unsupported 6-cation-layer slab model of the rutile (P42/mnm) GeO2 (100) surface, 2×2 supercell, 5 H2O adsorbed on each surface per 51 Å² cell; r2SCAN on r2SCAN+rVV10 geometries (remark: not checked against measurements); ΔE vs. bulk rutile (P42/mnm) + free H2O at 0 K: -99.0 meV per cation